Relaxed structures from a DFT study of these cases:
- a 2-atom Zn cluster on bare β-Si3N4(0001)
- a single Zn adatom on bare β-Si3N4(0001)
- a 3-atom Zn cluster on bare β-Si3N4(0001)
- a 4-atom Zn cluster on bare β-Si3N4(0001)
- a 5-atom Zn cluster on bare β-Si3N4(0001)
- a 6-atom Zn cluster on bare β-Si3N4(0001)

They can include metastable forms and reference structures, such as a clean host or a free molecule. Learned potentials proposed many of the starting structures, and made any amorphous part.

A slab (H18N60Si45Zn6), relaxed in r2SCAN+rVV10 with the first 60 atoms held:
129
Lattice="13.1581 0 0 -6.5791 11.3953 0 0 0 25.8" pbc="T T F"
H 10.907 0.976 2
H 6.859 1.36 2
H 1.971 1.461 2
H 4.328 4.775 2
H 0.28 5.159 2
H 8.55 5.26 2
H -2.251 8.573 2
H 6.859 8.957 2
H 1.971 9.058 2
H 4.547 1.866 2.36
H -0.658 2.726 2.36
H 9.269 3.005 2.36
H -2.032 5.664 2.36
H 5.922 6.525 2.36
H 2.69 6.803 2.36
H 4.547 9.463 2.36
H -0.657 10.323 2.36
H -3.889 10.601 2.36
N 8.772 0 3.197
Si 10.487 0.212 3.197
Si 7.731 1.379 3.197
Si 1.52 2.207 3.197
N -0.204 2.392 3.197
N 4.609 2.426 3.197
N 8.752 2.779 3.197
N 2.193 3.798 3.197
Si 3.908 4.011 3.197
Si 1.152 5.177 3.197
Si 8.099 6.006 3.197
N -1.97 6.225 3.197
N 6.376 6.19 3.197
N 2.173 6.577 3.197
N -4.386 7.597 3.197
Si -2.672 7.809 3.197
Si 7.731 8.975 3.197
Si 1.52 9.804 3.197
N -0.204 9.989 3.197
N 4.609 10.023 3.197
N -4.406 10.375 3.197
N 4.386 0 4.649
N 10.985 1.02 4.649
N 1.97 1.372 4.649
N 6.782 1.406 4.649
Si 5.059 1.591 4.649
Si -1.152 2.42 4.649
Si 9.251 3.586 4.649
N -2.193 3.798 4.649
N 4.406 4.818 4.649
N 0.203 5.205 4.649
N 8.549 5.171 4.649
Si -1.52 5.39 4.649
Si 5.427 6.218 4.649
Si 2.672 7.384 4.649
N 4.386 7.597 4.649
N -2.173 8.617 4.649
N 1.97 8.969 4.649
N 6.782 9.003 4.649
Si 5.059 9.188 4.649
Si -1.152 10.017 4.649
Si -3.908 11.183 4.649
N 8.762 0.008 6.122
Si 10.495 0.207 6.105
Si 7.746 1.42 6.113
Si 1.494 2.197 6.107
N -0.221 2.372 6.111
N 4.621 2.421 6.098
N 8.75 2.822 6.114
N 2.194 3.796 6.123
Si 3.904 3.996 6.054
Si 1.164 5.198 6.069
Si 8.068 5.992 6.078
N -1.932 6.215 6.108
N 6.342 6.162 6.115
N 2.154 6.618 6.113
N 8.757 7.586 6.121
Si -2.68 7.771 6.054
Si 7.723 8.99 6.112
Si 1.508 9.821 6.064
N -0.228 9.958 6.111
N 4.615 10.013 6.103
N -4.403 10.388 6.095
N 4.322 4.841 7.517
N 0.23 5.118 7.533
N 8.601 5.221 7.544
N -2.275 8.618 7.523
N 10.936 1.021 7.55
N 1.999 1.404 7.554
N 6.803 1.38 7.565
Si 5.101 1.591 7.554
Si -1.154 2.404 7.604
N -2.173 3.797 7.607
Si -1.497 5.378 7.628
Si 5.405 6.224 7.628
Si 2.646 7.411 7.638
N 4.366 7.604 7.599
N 1.963 9.03 7.55
N 6.8 8.989 7.573
Si 5.048 9.194 7.596
Si -1.193 9.963 7.566
Si -3.922 11.182 7.569
N -2.181 11.394 7.637
Si 9.262 3.578 7.652
Si 3.782 3.846 8.749
Si -2.764 7.539 8.749
Si 1.363 5.249 8.775
Si 7.908 6.143 8.788
Si 1.346 10.017 8.771
Si 10.441 0.207 9.044
N -0.179 2.354 9.043
N 4.594 2.453 8.977
N 8.787 2.811 9.04
N -1.908 6.214 9.028
N 6.32 6.151 9.036
N 2.161 6.617 9.037
N -0.282 9.9 9.035
N 4.529 10.028 9.004
N -4.333 10.367 8.999
Si 7.746 1.547 9.082
Si 1.499 2.109 9.104
Si 7.754 9.062 9.075
N 8.696 0.019 9.249
N 8.76 7.57 9.25
N 2.173 3.815 9.265
Zn 2.834 0.42 10.32
Zn 11.76 1.588 10.329
Zn 5.863 9.619 10.296
Zn -1.489 10.763 10.33
Zn 5.756 1.698 10.384
Zn 0.485 0.226 11.395

A slab (H18N60Si45Zn6), relaxed in r2SCAN+rVV10 with the first 60 atoms held:
129
Lattice="13.1581 0 0 -6.5791 11.3953 0 0 0 25.8" pbc="T T F"
H 10.907 0.976 2
H 6.859 1.36 2
H 1.971 1.461 2
H 4.328 4.775 2
H 0.28 5.159 2
H 8.55 5.26 2
H -2.251 8.573 2
H 6.859 8.957 2
H 1.971 9.058 2
H 4.547 1.866 2.36
H -0.658 2.726 2.36
H 9.269 3.005 2.36
H -2.032 5.664 2.36
H 5.922 6.525 2.36
H 2.69 6.803 2.36
H 4.547 9.463 2.36
H -0.657 10.323 2.36
H -3.889 10.601 2.36
N 8.772 0 3.197
Si 10.487 0.212 3.197
Si 7.731 1.379 3.197
Si 1.52 2.207 3.197
N -0.204 2.392 3.197
N 4.609 2.426 3.197
N 8.752 2.779 3.197
N 2.193 3.798 3.197
Si 3.908 4.011 3.197
Si 1.152 5.177 3.197
Si 8.099 6.006 3.197
N -1.97 6.225 3.197
N 6.376 6.19 3.197
N 2.173 6.577 3.197
N -4.386 7.597 3.197
Si -2.672 7.809 3.197
Si 7.731 8.975 3.197
Si 1.52 9.804 3.197
N -0.204 9.989 3.197
N 4.609 10.023 3.197
N -4.406 10.375 3.197
N 4.386 0 4.649
N 10.985 1.02 4.649
N 1.97 1.372 4.649
N 6.782 1.406 4.649
Si 5.059 1.591 4.649
Si -1.152 2.42 4.649
Si 9.251 3.586 4.649
N -2.193 3.798 4.649
N 4.406 4.818 4.649
N 0.203 5.205 4.649
N 8.549 5.171 4.649
Si -1.52 5.39 4.649
Si 5.427 6.218 4.649
Si 2.672 7.384 4.649
N 4.386 7.597 4.649
N -2.173 8.617 4.649
N 1.97 8.969 4.649
N 6.782 9.003 4.649
Si 5.059 9.188 4.649
Si -1.152 10.017 4.649
Si -3.908 11.183 4.649
Si 3.892 3.995 6.043
Si 10.479 0.162 6.057
Si 7.732 1.389 6.121
Si 1.491 2.205 6.067
N -0.223 2.337 6.111
N 4.621 2.433 6.1
N 8.773 2.77 6.075
N 2.169 3.794 6.131
Si 1.159 5.223 6.104
Si 8.083 5.988 6.114
N 6.349 6.135 6.13
N -1.949 6.239 6.073
N 2.182 6.615 6.119
N 8.76 7.599 6.119
Si -2.681 7.809 6.096
Si 7.734 8.991 6.08
Si 1.484 9.782 6.119
N -0.243 9.987 6.12
N 4.631 9.99 6.111
N -4.439 10.427 6.118
N 2.179 11.373 6.142
N 10.912 0.994 7.511
Si 9.311 3.577 7.521
N -2.129 3.787 7.53
N 4.212 4.889 7.49
N 8.629 5.173 7.519
Si -1.52 5.389 7.517
N 4.344 0.066 7.602
N 1.948 1.442 7.581
N 6.814 1.461 7.592
Si 5.086 1.627 7.612
Si -1.206 2.35 7.561
N 0.215 5.204 7.554
Si 2.731 7.397 7.617
N -2.263 8.647 7.559
N 6.795 8.919 7.553
N 1.976 8.99 7.596
Si -1.226 10.056 7.583
Si -3.944 11.201 7.648
Si 5.447 6.129 7.656
N 4.452 7.568 7.675
Si 5.071 9.19 7.652
Si 3.655 3.853 8.683
Si 10.311 0.003 8.772
Si 1.277 2.371 8.805
Si -5.195 9.003 8.776
N 9.056 2.713 8.937
N -2.07 6.189 8.889
N 4.601 2.568 8.977
N 6.378 5.625 9.024
N 2.241 6.544 9.016
Si -2.699 7.738 9.005
Si 1.384 9.864 9.025
N -0.279 10.047 8.983
N 4.553 10.031 9.015
N -4.425 10.396 9.038
Si 7.746 1.643 9.134
N -0.332 2.352 9.067
Si 1.086 5.329 9.056
Si 8.1 5.833 9.102
N 8.703 7.551 9.228
N 8.687 0.052 9.304
N 2.06 3.81 9.285
Zn 6.341 3.6 9.563
Zn -1.404 3.458 10.347
Zn 9.415 4.245 10.283
Zn 1.443 7.747 10.3
Zn -0.874 8.729 10.28
Zn -0.833 5.975 10.385

A slab (H18N60Si45Zn6), relaxed in r2SCAN+rVV10 with the first 60 atoms held:
129
Lattice="13.1581 0 0 -6.5791 11.3953 0 0 0 25.8" pbc="T T F"
H 10.907 0.976 2
H 6.859 1.36 2
H 1.971 1.461 2
H 4.328 4.775 2
H 0.28 5.159 2
H 8.55 5.26 2
H -2.251 8.573 2
H 6.859 8.957 2
H 1.971 9.058 2
H 4.547 1.866 2.36
H -0.658 2.726 2.36
H 9.269 3.005 2.36
H -2.032 5.664 2.36
H 5.922 6.525 2.36
H 2.69 6.803 2.36
H 4.547 9.463 2.36
H -0.657 10.323 2.36
H -3.889 10.601 2.36
N 8.772 0 3.197
Si 10.487 0.212 3.197
Si 7.731 1.379 3.197
Si 1.52 2.207 3.197
N -0.204 2.392 3.197
N 4.609 2.426 3.197
N 8.752 2.779 3.197
N 2.193 3.798 3.197
Si 3.908 4.011 3.197
Si 1.152 5.177 3.197
Si 8.099 6.006 3.197
N -1.97 6.225 3.197
N 6.376 6.19 3.197
N 2.173 6.577 3.197
N -4.386 7.597 3.197
Si -2.672 7.809 3.197
Si 7.731 8.975 3.197
Si 1.52 9.804 3.197
N -0.204 9.989 3.197
N 4.609 10.023 3.197
N -4.406 10.375 3.197
N 4.386 0 4.649
N 10.985 1.02 4.649
N 1.97 1.372 4.649
N 6.782 1.406 4.649
Si 5.059 1.591 4.649
Si -1.152 2.42 4.649
Si 9.251 3.586 4.649
N -2.193 3.798 4.649
N 4.406 4.818 4.649
N 0.203 5.205 4.649
N 8.549 5.171 4.649
Si -1.52 5.39 4.649
Si 5.427 6.218 4.649
Si 2.672 7.384 4.649
N 4.386 7.597 4.649
N -2.173 8.617 4.649
N 1.97 8.969 4.649
N 6.782 9.003 4.649
Si 5.059 9.188 4.649
Si -1.152 10.017 4.649
Si -3.908 11.183 4.649
N 8.766 0.008 6.122
Si 10.501 0.195 6.106
Si 7.743 1.394 6.066
Si 1.505 2.211 6.096
N -0.226 2.373 6.11
N 4.649 2.42 6.106
N 8.734 2.82 6.115
N 2.196 3.796 6.117
Si 3.913 3.992 6.072
Si 1.165 5.207 6.115
Si 8.054 6.018 6.062
N -1.974 6.208 6.098
N 6.341 6.171 6.117
N 2.165 6.618 6.112
N 8.757 7.599 6.134
Si -2.678 7.79 6.062
Si 7.718 9.002 6.115
Si 1.505 9.799 6.076
N -0.222 9.955 6.107
N 4.637 10.017 6.113
N -4.398 10.381 6.09
N 1.997 1.388 7.535
N 6.817 1.395 7.548
N 4.355 4.813 7.541
N 0.212 5.147 7.541
N 8.578 5.246 7.542
N -2.227 8.603 7.535
N 2.041 9.041 7.542
Si -3.867 11.184 7.537
N 4.422 -0.001 7.564
N 10.909 1.028 7.558
Si 5.068 1.597 7.619
Si -1.15 2.38 7.594
Si 9.226 3.639 7.58
Si -1.476 5.38 7.566
Si 5.388 6.209 7.639
N 4.372 7.595 7.609
N 6.814 9.014 7.593
Si 5.049 9.175 7.609
Si -1.147 9.989 7.626
N 10.951 3.787 7.671
Si 2.637 7.367 7.672
Si 7.939 1.437 8.795
Si 3.8 3.793 8.777
Si 7.897 6.205 8.779
Si -2.759 7.579 8.765
Si 1.352 9.967 8.776
Si 1.498 2.234 9.007
N -0.183 2.312 9.013
N 4.574 2.382 9.03
N 8.7 2.873 9.047
N -1.998 6.167 9.009
N 6.321 6.199 9.048
N 2.103 6.615 9.038
N -0.236 9.979 9.037
N 4.568 10.029 9.026
N -4.244 10.356 8.986
Si 10.549 0.216 9.089
Si 1.117 5.291 9.102
Si 7.779 9.106 9.08
N 2.179 3.823 9.226
N 8.743 0.023 9.264
N -4.387 7.604 9.273
Zn 2.596 0.478 10.166
Zn 10.11 3.428 10.336
Zn -0.903 4.843 10.343
Zn 5.921 9.712 10.328
Zn 11.77 1.711 10.457
Zn 0.414 0.396 11.508

A slab (H18N60Si45Zn6), relaxed in PBEsol with the first 60 atoms held:
129
Lattice="13.1581 0 0 -6.5791 11.3953 0 0 0 25.8" pbc="T T F"
H 10.907 0.976 2
H 6.859 1.36 2
H 1.971 1.461 2
H 4.328 4.775 2
H 0.28 5.159 2
H 8.55 5.26 2
H -2.251 8.573 2
H 6.859 8.957 2
H 1.971 9.058 2
H 4.547 1.866 2.36
H -0.658 2.726 2.36
H 9.269 3.005 2.36
H -2.032 5.664 2.36
H 5.922 6.525 2.36
H 2.69 6.803 2.36
H 4.547 9.463 2.36
H -0.657 10.323 2.36
H -3.889 10.601 2.36
N 8.772 0 3.197
Si 10.487 0.212 3.197
Si 7.731 1.379 3.197
Si 1.52 2.207 3.197
N -0.204 2.392 3.197
N 4.609 2.426 3.197
N 8.752 2.779 3.197
N 2.193 3.798 3.197
Si 3.908 4.011 3.197
Si 1.152 5.177 3.197
Si 8.099 6.006 3.197
N -1.97 6.225 3.197
N 6.376 6.19 3.197
N 2.173 6.577 3.197
N -4.386 7.597 3.197
Si -2.672 7.809 3.197
Si 7.731 8.975 3.197
Si 1.52 9.804 3.197
N -0.204 9.989 3.197
N 4.609 10.023 3.197
N -4.406 10.375 3.197
N 4.386 0 4.649
N 10.985 1.02 4.649
N 1.97 1.372 4.649
N 6.782 1.406 4.649
Si 5.059 1.591 4.649
Si -1.152 2.42 4.649
Si 9.251 3.586 4.649
N -2.193 3.798 4.649
N 4.406 4.818 4.649
N 0.203 5.205 4.649
N 8.549 5.171 4.649
Si -1.52 5.39 4.649
Si 5.427 6.218 4.649
Si 2.672 7.384 4.649
N 4.386 7.597 4.649
N -2.173 8.617 4.649
N 1.97 8.969 4.649
N 6.782 9.003 4.649
Si 5.059 9.188 4.649
Si -1.152 10.017 4.649
Si -3.908 11.183 4.649
Si 10.479 0.165 6.062
Si 7.726 1.384 6.128
Si 1.497 2.201 6.077
N -0.22 2.336 6.116
N 4.62 2.435 6.106
N 8.772 2.765 6.08
Si 3.892 4.001 6.052
Si 1.153 5.222 6.113
Si 8.086 5.984 6.122
N 6.35 6.135 6.136
N -1.951 6.243 6.078
N 2.181 6.616 6.126
N 8.755 7.599 6.133
Si -2.684 7.816 6.104
Si 7.726 8.991 6.089
Si 1.488 9.775 6.128
N -0.241 9.986 6.127
N 4.628 9.99 6.115
N -4.44 10.426 6.125
N 2.169 3.795 6.152
N 2.177 11.37 6.156
N 10.915 1 7.513
Si 9.313 3.562 7.535
N -2.127 3.789 7.54
N 4.209 4.907 7.497
N 8.633 5.165 7.53
Si -1.529 5.396 7.53
N 4.346 0.069 7.613
N 1.955 1.435 7.593
N 6.81 1.463 7.604
Si 5.079 1.635 7.622
Si -1.197 2.354 7.572
N 0.209 5.205 7.567
Si 2.732 7.387 7.631
N -2.271 8.656 7.569
N 6.781 8.923 7.564
N 1.978 8.983 7.608
Si -1.22 10.058 7.597
Si 5.456 6.137 7.669
N 4.453 7.572 7.693
Si 5.052 9.204 7.666
Si -3.942 11.189 7.66
Si 3.646 3.86 8.689
Si 10.286 0.029 8.783
Si 1.281 2.374 8.817
Si -5.195 8.998 8.783
N -2.086 6.193 8.911
N 4.602 2.572 9
N 9.083 2.685 8.961
N 6.38 5.616 9.043
N 2.248 6.535 9.041
Si -2.71 7.754 9.021
Si 1.393 9.854 9.047
N -0.281 10.037 9.01
N 4.521 10.04 9.035
N -0.334 2.352 9.091
Si 1.074 5.325 9.077
Si 8.111 5.819 9.118
N -4.41 10.388 9.066
Si 7.729 1.65 9.151
N 8.663 0.059 9.34
N 2.056 3.813 9.324
N 8.693 7.542 9.254
Zn 6.33 3.618 9.551
Zn 9.44 4.24 10.283
Zn 1.421 7.732 10.31
Zn -0.874 8.711 10.293
Zn -1.376 3.496 10.351
Zn -0.836 6.011 10.4

A slab (H18N60Si45Zn6), relaxed in rev-vdW-DF2 with the first 60 atoms held:
129
Lattice="13.1581 0 0 -6.5791 11.3953 0 0 0 25.8" pbc="T T F"
H 10.907 0.976 2
H 6.859 1.36 2
H 1.971 1.461 2
H 4.328 4.775 2
H 0.28 5.159 2
H 8.55 5.26 2
H -2.251 8.573 2
H 6.859 8.957 2
H 1.971 9.058 2
H 4.547 1.866 2.36
H -0.658 2.726 2.36
H 9.269 3.005 2.36
H -2.032 5.664 2.36
H 5.922 6.525 2.36
H 2.69 6.803 2.36
H 4.547 9.463 2.36
H -0.657 10.323 2.36
H -3.889 10.601 2.36
N 8.772 0 3.197
Si 10.487 0.212 3.197
Si 7.731 1.379 3.197
Si 1.52 2.207 3.197
N -0.204 2.392 3.197
N 4.609 2.426 3.197
N 8.752 2.779 3.197
N 2.193 3.798 3.197
Si 3.908 4.011 3.197
Si 1.152 5.177 3.197
Si 8.099 6.006 3.197
N -1.97 6.225 3.197
N 6.376 6.19 3.197
N 2.173 6.577 3.197
N -4.386 7.597 3.197
Si -2.672 7.809 3.197
Si 7.731 8.975 3.197
Si 1.52 9.804 3.197
N -0.204 9.989 3.197
N 4.609 10.023 3.197
N -4.406 10.375 3.197
N 4.386 0 4.649
N 10.985 1.02 4.649
N 1.97 1.372 4.649
N 6.782 1.406 4.649
Si 5.059 1.591 4.649
Si -1.152 2.42 4.649
Si 9.251 3.586 4.649
N -2.193 3.798 4.649
N 4.406 4.818 4.649
N 0.203 5.205 4.649
N 8.549 5.171 4.649
Si -1.52 5.39 4.649
Si 5.427 6.218 4.649
Si 2.672 7.384 4.649
N 4.386 7.597 4.649
N -2.173 8.617 4.649
N 1.97 8.969 4.649
N 6.782 9.003 4.649
Si 5.059 9.188 4.649
Si -1.152 10.017 4.649
Si -3.908 11.183 4.649
Si 10.48 0.166 6.069
Si 7.726 1.389 6.135
Si 1.495 2.203 6.082
N -0.222 2.338 6.121
N 4.624 2.433 6.112
N 8.77 2.773 6.087
N 2.17 3.796 6.147
Si 3.895 4 6.058
Si 1.152 5.223 6.119
Si 8.085 5.982 6.129
N 6.347 6.132 6.143
N -1.947 6.239 6.088
N 2.179 6.619 6.132
N 8.759 7.598 6.134
Si -2.679 7.813 6.109
Si 7.729 8.991 6.094
Si 1.488 9.777 6.131
N -0.243 9.982 6.133
N 4.63 9.989 6.122
N -4.438 10.427 6.131
N 2.177 11.373 6.156
N 10.915 0.998 7.525
Si 9.31 3.57 7.547
N -2.129 3.789 7.545
N 4.211 4.894 7.512
N 8.629 5.174 7.549
Si -1.524 5.394 7.548
N 4.348 0.061 7.622
N 1.951 1.438 7.601
N 6.813 1.461 7.618
Si 5.082 1.63 7.632
Si -1.197 2.355 7.584
N 0.214 5.203 7.581
Si 2.726 7.391 7.642
N -2.265 8.647 7.584
N 6.79 8.922 7.574
N 1.98 8.991 7.617
Si -1.215 10.051 7.61
Si 5.451 6.133 7.681
N 4.45 7.572 7.699
Si 5.062 9.199 7.675
Si -3.945 11.196 7.669
Si 3.65 3.857 8.716
Si 10.319 0.029 8.816
Si 7.948 9.011 8.819
Si 1.283 2.35 8.854
N -2.07 6.188 8.943
N 4.586 2.554 9.016
N 9.069 2.7 8.975
Si -2.702 7.747 9.04
N -0.274 10.038 9.027
N -0.337 2.339 9.11
Si 1.078 5.328 9.097
N 6.371 5.633 9.069
Si 8.1 5.832 9.139
N 2.241 6.548 9.062
Si 1.4 9.863 9.058
N 4.545 10.032 9.056
N -4.418 10.403 9.083
Si 7.737 1.643 9.17
N 2.054 3.807 9.335
N 8.697 7.554 9.272
N 8.686 0.059 9.352
Zn 6.327 3.602 9.636
Zn 9.405 4.247 10.35
Zn 1.49 7.779 10.39
Zn -0.903 8.744 10.365
Zn -1.413 3.405 10.467
Zn -0.825 5.952 10.457

A slab (H18N60Si45Zn6), relaxed in PBEsol with the first 60 atoms held:
129
Lattice="13.1581 0 0 -6.5791 11.3953 0 0 0 25.8" pbc="T T F"
H 10.907 0.976 2
H 6.859 1.36 2
H 1.971 1.461 2
H 4.328 4.775 2
H 0.28 5.159 2
H 8.55 5.26 2
H -2.251 8.573 2
H 6.859 8.957 2
H 1.971 9.058 2
H 4.547 1.866 2.36
H -0.658 2.726 2.36
H 9.269 3.005 2.36
H -2.032 5.664 2.36
H 5.922 6.525 2.36
H 2.69 6.803 2.36
H 4.547 9.463 2.36
H -0.657 10.323 2.36
H -3.889 10.601 2.36
N 8.772 0 3.197
Si 10.487 0.212 3.197
Si 7.731 1.379 3.197
Si 1.52 2.207 3.197
N -0.204 2.392 3.197
N 4.609 2.426 3.197
N 8.752 2.779 3.197
N 2.193 3.798 3.197
Si 3.908 4.011 3.197
Si 1.152 5.177 3.197
Si 8.099 6.006 3.197
N -1.97 6.225 3.197
N 6.376 6.19 3.197
N 2.173 6.577 3.197
N -4.386 7.597 3.197
Si -2.672 7.809 3.197
Si 7.731 8.975 3.197
Si 1.52 9.804 3.197
N -0.204 9.989 3.197
N 4.609 10.023 3.197
N -4.406 10.375 3.197
N 4.386 0 4.649
N 10.985 1.02 4.649
N 1.97 1.372 4.649
N 6.782 1.406 4.649
Si 5.059 1.591 4.649
Si -1.152 2.42 4.649
Si 9.251 3.586 4.649
N -2.193 3.798 4.649
N 4.406 4.818 4.649
N 0.203 5.205 4.649
N 8.549 5.171 4.649
Si -1.52 5.39 4.649
Si 5.427 6.218 4.649
Si 2.672 7.384 4.649
N 4.386 7.597 4.649
N -2.173 8.617 4.649
N 1.97 8.969 4.649
N 6.782 9.003 4.649
Si 5.059 9.188 4.649
Si -1.152 10.017 4.649
Si -3.908 11.183 4.649
N 8.761 0.002 6.144
Si 10.501 0.195 6.112
Si 7.748 1.395 6.071
Si 1.508 2.211 6.094
N -0.219 2.37 6.104
N 4.647 2.423 6.115
N 8.737 2.818 6.122
N 2.195 3.797 6.129
Si 3.904 4.002 6.066
Si 1.157 5.209 6.123
Si 8.067 6.009 6.075
N -1.963 6.221 6.104
N 6.35 6.166 6.114
N 2.165 6.613 6.114
N 8.762 7.594 6.144
Si -2.678 7.8 6.076
Si 7.71 8.989 6.125
Si 1.499 9.791 6.091
N -0.239 9.972 6.13
N 4.625 10.013 6.113
N -4.402 10.386 6.112
N 2.029 1.409 7.542
N 4.37 4.832 7.517
N 10.906 1.043 7.556
N 6.817 1.402 7.562
Si 5.085 1.611 7.605
Si -1.156 2.395 7.582
Si 9.243 3.618 7.609
N 0.215 5.147 7.553
N 8.581 5.221 7.554
Si -1.478 5.394 7.584
Si 5.417 6.232 7.637
N 4.361 7.584 7.613
N -2.262 8.638 7.562
N 6.777 8.934 7.568
N 2.03 9.014 7.554
Si 5.034 9.166 7.617
Si -3.923 11.167 7.606
N 4.392 0.021 7.695
N 10.962 3.797 7.656
Si 2.637 7.34 7.684
Si -1.148 9.996 7.667
Si 7.972 1.411 8.801
Si 3.776 3.898 8.773
Si 7.898 6.171 8.803
Si -2.785 7.562 8.773
Si 1.369 9.955 8.799
Si 1.481 2.248 8.974
N -0.183 2.349 8.988
N 4.638 2.483 9.042
N -1.981 6.173 9.029
N 4.567 10.031 9.024
N -4.456 10.389 9.031
Si 10.569 0.231 9.102
N 8.783 2.818 9.081
Si 1.065 5.296 9.145
N 6.311 6.15 9.071
N 2.137 6.568 9.063
Si 7.655 9.023 9.117
N -0.227 9.997 9.077
N 8.762 0 9.306
N 2.175 3.821 9.267
N 8.752 7.578 9.3
Zn 3.503 1.258 10.056
Zn 10.376 3.038 10.357
Zn -0.943 4.716 10.364
Zn 5.957 9.97 10.371
Zn 1.29 0.15 10.452
Zn 12.192 1.256 10.497

A slab (H18N60Si45Zn6), relaxed in rev-vdW-DF2 with the first 60 atoms held:
129
Lattice="13.1581 0 0 -6.5791 11.3953 0 0 0 25.8" pbc="T T F"
H 10.907 0.976 2
H 6.859 1.36 2
H 1.971 1.461 2
H 4.328 4.775 2
H 0.28 5.159 2
H 8.55 5.26 2
H -2.251 8.573 2
H 6.859 8.957 2
H 1.971 9.058 2
H 4.547 1.866 2.36
H -0.658 2.726 2.36
H 9.269 3.005 2.36
H -2.032 5.664 2.36
H 5.922 6.525 2.36
H 2.69 6.803 2.36
H 4.547 9.463 2.36
H -0.657 10.323 2.36
H -3.889 10.601 2.36
N 8.772 0 3.197
Si 10.487 0.212 3.197
Si 7.731 1.379 3.197
Si 1.52 2.207 3.197
N -0.204 2.392 3.197
N 4.609 2.426 3.197
N 8.752 2.779 3.197
N 2.193 3.798 3.197
Si 3.908 4.011 3.197
Si 1.152 5.177 3.197
Si 8.099 6.006 3.197
N -1.97 6.225 3.197
N 6.376 6.19 3.197
N 2.173 6.577 3.197
N -4.386 7.597 3.197
Si -2.672 7.809 3.197
Si 7.731 8.975 3.197
Si 1.52 9.804 3.197
N -0.204 9.989 3.197
N 4.609 10.023 3.197
N -4.406 10.375 3.197
N 4.386 0 4.649
N 10.985 1.02 4.649
N 1.97 1.372 4.649
N 6.782 1.406 4.649
Si 5.059 1.591 4.649
Si -1.152 2.42 4.649
Si 9.251 3.586 4.649
N -2.193 3.798 4.649
N 4.406 4.818 4.649
N 0.203 5.205 4.649
N 8.549 5.171 4.649
Si -1.52 5.39 4.649
Si 5.427 6.218 4.649
Si 2.672 7.384 4.649
N 4.386 7.597 4.649
N -2.173 8.617 4.649
N 1.97 8.969 4.649
N 6.782 9.003 4.649
Si 5.059 9.188 4.649
Si -1.152 10.017 4.649
Si -3.908 11.183 4.649
N 8.769 0.008 6.137
Si 10.503 0.204 6.121
Si 7.737 1.391 6.081
Si 1.51 2.203 6.115
N -0.226 2.37 6.121
N 4.652 2.418 6.12
N 8.736 2.816 6.125
N 2.196 3.794 6.129
Si 3.915 3.994 6.085
Si 1.162 5.204 6.126
Si 8.059 6.013 6.078
N -1.969 6.21 6.111
N 6.343 6.171 6.125
N 2.162 6.618 6.122
N 8.758 7.598 6.149
Si -2.676 7.795 6.076
Si 7.717 9.004 6.124
Si 1.505 9.798 6.088
N -0.226 9.958 6.122
N 4.637 10.021 6.119
N -4.401 10.391 6.114
N 4.411 0.001 7.606
N 10.925 1.017 7.596
N 1.994 1.399 7.576
N 6.817 1.382 7.57
Si -1.141 2.389 7.616
Si 9.228 3.622 7.605
N 4.35 4.826 7.553
N 0.221 5.152 7.571
N 8.568 5.229 7.565
Si -1.476 5.382 7.587
Si 5.393 6.212 7.647
N 4.369 7.594 7.611
N -2.234 8.613 7.558
N 2.042 9.038 7.557
N 6.801 8.997 7.601
Si 5.039 9.176 7.611
Si -3.885 11.185 7.594
Si 5.066 1.607 7.652
N 10.952 3.789 7.674
Si 2.633 7.365 7.685
Si -1.145 9.997 7.653
Si 7.927 1.423 8.842
Si 3.823 3.812 8.819
Si 7.9 6.169 8.831
Si -2.752 7.589 8.805
Si 1.359 9.941 8.824
N -1.996 6.164 9.043
N -4.307 10.345 9.047
Si 10.561 0.193 9.13
Si 1.509 2.235 9.068
N -0.185 2.363 9.051
N 4.618 2.41 9.071
N 8.717 2.857 9.088
Si 1.133 5.301 9.132
N 6.308 6.232 9.088
N 2.113 6.639 9.085
Si 7.751 9.057 9.098
N -0.24 9.975 9.08
N 4.556 9.992 9.061
N 8.752 0.007 9.318
N 2.193 3.837 9.278
N 8.772 7.582 9.316
Zn 2.306 0.411 10.337
Zn -0.878 4.9 10.424
Zn 5.822 9.377 10.373
Zn 11.768 1.742 10.476
Zn 10.06 3.493 10.477
Zn 0.095 0.121 11.834
